formula	symmetry	system	functional	result	observed
Mn2AlO4	Pnma	-	r2SCAN+U	pressure coefficient of the band gap dE_g/dP -14.3 meV/GPa; computed dE_g/d ln V 1.93 eV; computed direct-gap volume deformation potential aV 1.78 eV; volume scaling exponent of the magnetic moment 0.14; bulk modulus 135 GPa	-
TlCuCoCl4	I-4, No. 82	-	r2SCAN+U+rVV10	formation energy -0.9 eV/atom	-
Ba5PtN	C2/c, No. 15	-	DFT (r2SCAN)	net spin moment 0.0 μ_B/atom	-
Ca2Ag3Al5	Ibam, No. 72	-	DFT (r2SCAN)	optical dielectric constant (real part, 633 nm) -7.8; dielectric loss factor ε″ at 633 nm wavelength 12	-
SrRuRhGe2	I-4m2, No. 119	-	DFT (r2SCAN)	L* 72; a* (CIELAB colour) 4; CIELAB yellow-blue coordinate b* 0.00; CIE 1976 a,b chroma 4	-
CuGa	C2/m, No. 12	-	DFT (r2SCAN)	electronic DOS at the Fermi energy 0.20 per eV per atom	-
Ca3IrZn3	C2/m	-	DFT (r2SCAN)	400–700 nm absorption cross section per volume of a sphere in water in the small-particle limit 26 μm²/μm³; 700–1350 nm absorption cross section per volume of a sphere in water in the small-particle limit 6.5 μm²/μm³	-
fcc In	-	-	DFT (r2SCAN)	mean net atomic charge of In from Bader analysis 0.00 e	-
Co5Rh2	C2/c, No. 15	-	DFT (r2SCAN)	n(Co 3d) per atom summed over filled states 7.7; cobalt 3d band centre (filled states only, Fermi level at zero) -2.70 eV; n(Rh 4d) per atom summed over filled states 8.4; rhodium 4d band centre (filled states only, Fermi level at zero) -3.09 eV	-
PbThCl14	P1, No. 1	-	r2SCAN+rVV10	distance to the convex hull 108 meV atom⁻¹; cohesive energy (E_coh) 2.82 eV/atom; volumetric mass density 3.34 g/cm³; ΔEf with SOC -1.066 eV/atom	-
V3Cr3Ga2	R32	-	DFT (r2SCAN)	mean Bader basin volume V_Bader of V 12.2 Å³; mean Bader basin volume V_Bader of Cr 13.4 Å³; mean Bader basin volume V_Bader of Ga 17.2 Å³	-
Li(O2)4	P2/m, No. 10	-	hybrid DFT (HSE06)	computed Eg^dir 0.27 eV	-
YNi4Pt	F-43m, No. 216	-	DFT (r2SCAN)	unscreened Drude plasma energy 3.26 eV; localised surface plasmon Q factor (−ε1/ε2) for 633 nm light 0.32; fraction of incident sunlight absorbed by an opaque specimen 36 %; visible transmittance T_vis at a film thickness of 10 nm 21 %; interband ε2 averaged over 800–2500 nm 54	-
Ti2MnSi3	P6_3/mmc, No. 194	-	DFT (r2SCAN)	absolute value of the nuclear quadrupole coupling constant of manganese 13.1 MHz; Mn NQR frequency ν_NQR (highest line) 3.89 MHz; Vzz(Si) -4.09 ×10²¹ V/m²; Si quadrupolar asymmetry parameter ηQ 0.10	-
Ca2FeIr2	Immm, No. 71	-	DFT (r2SCAN)	size of the spin moment per iron atom with spin-orbit interaction included 2.95 μB	-
ScRh6Ga5	Cmmm, No. 65	-	DFT (r2SCAN)	400–700 nm absorption cross section per volume of a sphere in water in the small-particle limit 13 μm²/μm³; 700–1350 nm absorption cross section per volume of a sphere in water in the small-particle limit 6.1 μm²/μm³	-
La2Se2S	Cmc2_1, No. 36	-	r2SCAN+rVV10	mean net atomic charge of La from Bader analysis 1.86 e; mean net atomic charge of Se from Bader analysis -1.24 e; mean net atomic charge of S from Bader analysis -1.24 e	-
HgICl2	P-1	-	r2SCAN+rVV10	effective mass of electrons 0.11 m₀	-
Sr2Mg3Pd2	C2/m, No. 12	-	DFT (r2SCAN)	formation energy -0.5 eV/atom	-
InSbO4	Cmmm, No. 65	-	DFT (r2SCAN)	shear modulus 84.1 GPa; elastic modulus (E) 219 GPa; transverse contraction ratio 0.30; volumetric mass density 6.76 g/cm³; bulk modulus 177 GPa; universal elastic anisotropy index 2.1	InSbO4 (monoclinic): density 6.89 g/cm³
urea (CH4ON2)	P-421m	-	r2SCAN+rVV10	effective mass of electrons 0.77 m₀	-
CsZr2(AsO4)3	R-3c, No. 167	-	r2SCAN shifted to the HSE06 gap	ordinary-ray index of refraction at a wavelength of 589 nm 1.73; refractive index nc at 589 nm 1.77	-
VSbO4	P2_1/c, No. 14	-	DFT (r2SCAN)	E(VB) − E(VB−1) in the spin channel of the valence-band maximum 0.00 eV	-
CaScNi2As2	P6_3/mmc, No. 194	-	DFT (r2SCAN)	formation energy -1.0 eV/atom	-
Sr2PaScBi4	P2/m	-	r2SCAN+rVV10	mean atomic volume 34 A^3/atom	-
MgMn2(BO3)2	R-3, No. 148	-	r2SCAN+U	B/G 2.28; longitudinal sound velocity 7.49 km/s; speed of sound (transverse waves) 3.94 km/s; Debye-averaged speed of sound 4.41 km/s; Debye temperature 613 K; theoretical minimum κL 1.9 W/m·K	-
Hf4Co3Ru	I4/mmm	-	DFT (r2SCAN)	ħω_p 3.88 eV; √⟨v_F²⟩ 4.59 ×10⁵ m/s; λ × ρ0 15.7 ×10⁻¹⁶ Ω m²; min. plasma freq. 3.67 eV; max. plasma freq. 3.99 eV; ρλ product along the best axis 14.8 ×10⁻¹⁶ Ω m²	-
CaMoN3	C2/m, No. 12	-	DFT (r2SCAN)	Vzz(Ca) 3.70 ×10²¹ V/m²; Ca quadrupolar asymmetry parameter ηQ 0.28; absolute value of the nuclear quadrupole coupling constant of calcium 3.65 MHz; Ca NQR frequency ν_NQR (highest line) 0.777 MHz; Vzz(Mo) 13.2 ×10²¹ V/m²; Mo quadrupolar asymmetry parameter ηQ 0.59	-
LaPt4Ga	Cmmm, No. 65	-	DFT (r2SCAN)	reflectance at 450 nm 55 %; reflectance at 550 nm 58 %; reflectance at 633 nm 59 %; reflectance at 650 nm 59 %	-
CuNiCoS4	Imma, No. 74	-	DFT (r2SCAN)	interband ε2 averaged over 800–2500 nm 18	-
UPdGe	Pnma, No. 62	-	DFT (r2SCAN)	shortest Pd–Ge bond length 2.57 Å; shortest U–Pd bond length 3.02 Å	-
Y3Mn2Ru4	P-1, No. 2	99Ru Mössbauer spectrum	DFT (r2SCAN)	mean isomer shift δ with respect to metallic ruthenium 0.10 mm/s	-